According to PBEsol, Sc2GeTe (R3m, No. 160) has a cell volume per atom of 22.7 Å^3/atom.

At the PBEsol level, Cs2LiAg3Cl4I2 (P1, No. 1) shows a ΔH_f of -1.16 eV atom⁻¹.

At the optB88-vdW level, HfSn2S4Se2 (P-3m1, No. 164) shows an effective mass of electrons of 0.43 m₀.

At the LDA level, B3NP2 (Imm2) (+3% uniaxial strain along [010]) shows a cell volume per atom of 9.6 Å^3/atom.

According to PBEsol, Rh2PtNiAl4 (R-3m, No. 166) (+4.5% shear deformation between [1-100] and [0001]) has a lowest ω_opt(Γ) (< 0 if imaginary) of 94.56 cm^-1.

According to HSE06, HfZrZnIn (I4/mmm, No. 139) (pressure: 5 GPa) has a lowest ω_opt(Γ) (< 0 if imaginary) of 81.31 cm^-1.

At the LDA level, RuCu2Ti (F-43m, No. 216) shows a ΔH_f of -0.09 eV atom⁻¹.

At the r2SCAN level, Hf4AlP (I422, No. 97) shows a cell volume per atom of 18.8 Å^3/atom.

At the PBEsol level, WTiC2 (Amm2) shows a θ_D from the mean sound velocity of 589.6 K.

Experiment gives Ge0.2Si0.8 (alloy, amorphous) an optical gap of 1.62 eV (film, hydrogenated (a-Si1-xGex:H), glow discharge). At the PBEsol level, ordered Ge0.2Si0.8 (C2/m, No. 12) shows a calculated energy band gap of 0.44 eV.

According to SevenNet-l3i5 (machine-learned potential), KB2NbO6 (R-3, No. 148) has a K_0 of 45 GPa.

According to PET-OMat-S (machine-learned potential), Pb2OSe (I-42d, No. 122) (remark: doubtful: it relaxed to a cell whose proportions differ from the given one's by over 8%) has a lowest ω_opt(Γ) (< 0 if imaginary) of -68.27 cm^-1.

According to rev-vdW-DF2, AlGaSb2O8 (P2) (-0.5% biaxial strain in the (001) plane) has a calculated minimum direct energy gap of 1.877 eV.

According to MACE-MPA-0 (machine-learned potential), Nb4N5 (I4/m, No. 87) (under uniaxial strain of +1.5% in the [100] direction) has a lowest ω_opt(Γ) (< 0 if imaginary) of 89.08 cm^-1.

At the PBEsol level, Sr2Ca4Te3Se3 (C2/m) (remark: doubtful) shows an effective mass of electrons of 0.36 m₀.

At the LDA+U level, NaAg2TiF7 (Cm) (remark: doubtful) shows a directionally averaged hole effective mass (harmonic mean) of 5.491 m₀.